{"compound": "Fe3Au5", "space_group": "P2/m", "method": "LDA", "remark": "not the ground state; doubtful: it includes the strain energy of another functional's geometry", "formation energy [eV/atom]": 0.3}
{"compound": "CaK2H4", "space_group": "#139", "method": "GGA-PBEsol", "formation energy [eV/atom]": -0.3}
{"compound": "Hf4NbMoN6", "space_group": "Amm2", "method": "PET-OMat-S (machine-learned potential)", "formation energy [eV/atom]": -1.4}
{"compound": "Al4ScLa", "space_group": "#51", "method": "LDA", "remark": "doubtful: it includes the strain energy of another functional's geometry", "formation energy [eV/atom]": -0.5}
{"compound": "Ba3SrFe2O9", "space_group": "P-3m1", "method": "WC", "remark": "doubtful: it includes the strain energy of another functional's geometry", "formation energy [eV/atom]": -2.3}
{"compound": "C7H5BrS2", "space_group": "P21", "method": "r²SCAN", "remark": "doubtful: it includes the strain energy of another functional's geometry", "formation energy [eV/atom]": 0.1}
{"compound": "ZnPd2Ag", "space_group": "#225", "method": "optB88-vdW", "formation energy [eV/atom]": -0.3}
{"compound": "Al3Cu2NiHfSc2", "space_group": "#46", "method": "r²SCAN", "formation energy [eV/atom]": -0.6}
{"compound": "Au2Si", "space_group": "#225", "method": "AM05", "formation energy [eV/atom]": -0.1}
{"compound": "Mn4WHf", "space_group": "#164", "method": "BLYP", "formation energy [eV/atom]": -0.1}
{"compound": "In2AlSe4", "space_group": "I-4", "method": "r²SCAN", "formation energy [eV/atom]": -0.7}
{"compound": "La4Ir3Ge", "space_group": "Pmm2", "method": "vdW-DF-C09", "remark": "doubtful: it includes the strain energy of another functional's geometry", "formation energy [eV/atom]": -0.7}
{"compound": "LaLuSi2", "space_group": "Amm2", "method": "MS-B86bl", "remark": "doubtful: it includes the strain energy of another functional's geometry", "formation energy [eV/atom]": -0.7}
{"compound": "Al3In3P4As2", "space_group": "#156", "method": "r²SCAN", "formation energy [eV/atom]": -0.5}
{"compound": "Al2Cu3Co3", "space_group": "#38", "method": "PET-OMat-S (machine-learned potential)", "formation energy [eV/atom]": -0.2}
{"compound": "Pb2Ru", "space_group": "#123", "method": "HSE", "remark": "doubtful: it includes the strain energy of another functional's geometry", "formation energy [eV/atom]": 0.2}